Calculated properties

- monoclinic hafnium dioxide, titanium-on-hafnium substitution paired with interstitial lithium, charge 0, spin 1/2, about C1 symmetry, nucleus: Hf with 7 O at 2.04 to 2.25 Å, 3.37 Å from the atom with the most spin: PBEsol on HSE06 geometries Voronoi spin population of the atom 0.007 electrons
- 4H-SiC [P63mc], vanadium (V, which isn't a vacancy) on Si's site next to interstitial F, 4H polytype, charge -2, spin 1, on the hexagonal site of Si, about Cs symmetry, nucleus: Si with 4 C at 1.81 to 1.91 Å, 3.1 Å from the atom with the most spin, mean of 2 alike: r2SCAN on HSE06 geometries Voronoi spin population of the atom 0.007 electrons